Computed values

r2SCAN on an unrelaxed geometry taken from a crystal predicts that gaseous Ni(C12H28NP2Se2)2 (C12H28NP2Se2 has SMILES CC(C)P(=[Se])(N=P([Se-])(C(C)C)C(C)C)C(C)C) (from the crystal with space group P-1, 2 formula units per primitive cell) has an energy of the S = 0 state relative to the S = 1 state of 100 kJ/mol.